Computed values

Calculations on the (001) surface of antipolar orthorhombic (Pbca) ZrO2 (long axis a, with water at a chemical potential of -1.5 eV from a free molecule's energy at 0 K, lowest termination found) with r²SCAN+rVV10 (remark: not checked against measurements) yield a water coverage of 3.8 H2O per nm².
Calculations on the (110) surface of tetragonal (P42/nmc) Hf0.5Zr0.5O2 (indexed on the primitive cell, with water at a chemical potential of -1.0 eV from a free molecule's energy at 0 K, lowest termination found) with r²SCAN+rVV10 (remark: not checked against measurements) yield a water coverage of 7.6 H2O per nm².
Calculations on the (100) surface of non-polar orthorhombic (Pbcn) HfO2 (with water at a chemical potential of -1.0 eV from a free molecule's energy at 0 K, lowest termination found) with r²SCAN+rVV10 (remark: not checked against measurements) yield a water coverage of 6.7 H2O per nm².